Formula	Space group	Theory	Remark	Result
Sb<sub>2</sub>S<sub>6</sub>O<sub>21</sub>	P-1	r2SCAN+rVV10	-	E_above_hull 0.0 meV atom⁻¹; cohesive energy 4.23 eV/atom; volumetric mass density 3.35 g/cm3; E<sub>form</sub> (SOC) -1.331 eV/atom
IrAg<sub>2</sub>TlCl<sub>6</sub>	R-3	r2SCAN+rVV10	-	6s-projected electron count per Tl site in the occupied bands 1.9; occupied Tl 6s band center relative to the valence band maximum -4.16 eV; 6p-projected electron count per Tl site in the occupied bands 0.8; 4d-projected electron count per Ag site in the occupied bands 9.9; occupied Ag 4d band center relative to the valence band maximum -2.17 eV; 5d-projected electron count per Ir site in the occupied bands 7.4
Ag3Pd3Te8	R-3m	r2SCAN+rVV10	-	bare plasma frequency ω<sub>pl</sub> 2.99 eV; RMS Fermi velocity 3.58 ×10⁵ m/s; product of electrical resistivity ρ and carrier mean free path λ 21.8 ×10⁻¹⁶ Ω m²; lowest Drude plasma frequency 2.98 eV; largest principal plasma frequency 3.00 eV; product of bulk resistivity and mean free path (ρ<sub>0λ</sub>) along the optimal axis 21.2 ×10⁻¹⁶ Ω m²
Rb<sub>2</sub>Co[B<sub>6</sub>O<sub>7</sub>(OH)<sub>6</sub>]<sub>2</sub>·4H<sub>2</sub>O	P-1	r2SCAN+U	-	Co local moment 2.65 Bohr magnetons
Sc<sub>7</sub>Sb	Fm-3m	r2SCAN meta-GGA	-	Sb local moment -0.04 Bohr magnetons
PmCe<sub>3</sub>K<sub>4</sub>S<sub>8</sub>	R-3m	r2SCAN+rVV10	-	E_above_hull 0.0 meV atom⁻¹; volumetric mass density 3.66 g/cm3; net magnetic moment excluding Pm 4f moments 3 μB per formula unit
GaAu<sub>3</sub>Pd<sub>4</sub>	I4/mmm	r2SCAN meta-GGA	-	electric field gradient V<sub>zz</sub> at Pd -3.96 ×10²¹ V/m²; Pd-site field-gradient asymmetry parameter 0.14; Pd NQCC (absolute value) 63.2 MHz; frequency of the uppermost Pd NQR line 18.9 MHz; electric field gradient V<sub>zz</sub> at Ga -2.08 ×10²¹ V/m²; Ga-site field-gradient asymmetry parameter 0.00
Fe₂NiRuP₂	Pmc2₁	r2SCAN meta-GGA	-	PDOS(E<sub>F</sub>) of iron 3d orbitals per eV per atom of Fe 0.50; PDOS(E<sub>F</sub>) of nickel 3d orbitals per eV per atom of Ni 0.28; PDOS(E<sub>F</sub>) of ruthenium 4d orbitals per eV per atom of Ru 0.75; PDOS(E<sub>F</sub>) of phosphorus 3p orbitals per eV per atom of P 0.11
Zr<sub>2</sub>SbSe<sub>6</sub>	C2/m	r2SCAN+rVV10	-	density of states at the Fermi level with spin-orbit coupling 0.25 per eV per atom
SrIr4Sn6	I-42m	r2SCAN meta-GGA	-	rigidity modulus 60.5 GPa; Young's modulus E 157 GPa; Poisson ratio 0.30; volumetric mass density 10.8 g/cm3; bulk modulus (K) 128 GPa; universal anisotropy factor A<sub>U</sub> 1.1
Cr<sub>2</sub>Cs<sub>3</sub>Cl<sub>9</sub>	P6<sub>3</sub>/mmc	r2SCAN+U+rVV10	-	total magnetic moment per atom 0.00 μ_B/atom
Al<sub>2</sub>Pd<sub>7</sub>Sr<sub>3</sub>	R-3m	r2SCAN meta-GGA	metallic, and in good metals electrons carry most of the heat	Pugh ratio (K/G) 2.48; longitudinal acoustic velocity 4.30 km s⁻¹; speed of sound (transverse waves) 2.20 km s⁻¹; average sound velocity 2.47 km s⁻¹; θ<sub>D</sub> 273 K; κ<sub>min</sub> 0.67 W/m-K
fergusonite NbLaO<sub>4</sub>	C2/c	r2SCAN meta-GGA	-	elastic constant C<sub>46</sub> 8.8 GPa
Li2ScTiO4	Imm2	r2SCAN+U	-	DOS effective mass m<sub>d</sub>* of the conduction band 1.2 m₀; electron effective density of states (Nc) at 300 K 3.2e+19 per cm³; separation between the lowest conduction band and the next one of the same spin 0.53 eV; hole effective mass 13 m₀; density of states effective mass of holes 14 m₀; 300 K effective density of valence-band states N<sub>V</sub> 1.3e+21 per cm³
Sn<sub>2</sub>InBa<sub>2</sub>	C2/m	r2SCAN meta-GGA	-	bulk elastic modulus 32 GPa
La<sub>4</sub>PSe<sub>3</sub>	Cmmm	r2SCAN+rVV10	-	elastic constant C<sub>44</sub> 24.8 GPa; elastic constant C<sub>55</sub> 81.3 GPa; elastic constant C<sub>66</sub> 24.5 GPa
MgWRh6	P4/mmm	r2SCAN meta-GGA	metallic, and in good metals electrons carry most of the heat	Pugh ratio (K/G) 1.80; longitudinal acoustic velocity 5.89 km s⁻¹; speed of sound (transverse waves) 3.33 km s⁻¹; average sound velocity 3.70 km s⁻¹; θ<sub>D</sub> 456 K; κ<sub>min</sub> 1.2 W/m-K
CuLi<sub>3</sub>Cl<sub>6</sub>	Cmc2<sub>1</sub>	r2SCAN meta-GGA	-	theoretical direct gap E<sub>g</sub>^dir 0.44 eV
AlGaHgS<sub>4</sub>	I-4	r2SCAN meta-GGA	-	E_above_hull 1 meV atom⁻¹; cohesive energy 3.50 eV/atom; volumetric mass density 4.43 g/cm3; E<sub>form</sub> (SOC) -0.836 eV/atom
Sn<sub>12</sub>Pd<sub>4</sub>Sr	Im-3	r2SCAN meta-GGA	-	closest Pd–Sn contact distance 2.68 Å; closest Sr–Sn contact distance 3.61 Å
InTbBa<sub>3</sub>S<sub>6</sub>	R-3c	r2SCAN+rVV10	-	electron eff. mass (ab plane) 1.1 m₀; electron effective mass m<sub>e</sub>* along the c direction 0.39 m₀
Rb2Co2PtS4	Fmmm	r2SCAN meta-GGA	-	largest sphere-integrated spin magnetisation 1.12 Bohr magnetons; energy change from the most favourable altermagnetic order to the most favourable competing order -1.3 meV per magnetic atom
Ga<sub>3</sub>RuLa<sub>6</sub>	P2<sub>1</sub>/c	r2SCAN meta-GGA	-	V/N 28.7 A^3/atom
K2CaZnP2	Ibam	r2SCAN+rVV10	-	effective hole mass parallel to a 0.58 m₀; hole eff. mass (c direction) 2.0 m₀; effective mass of holes in the b direction 3.6 m₀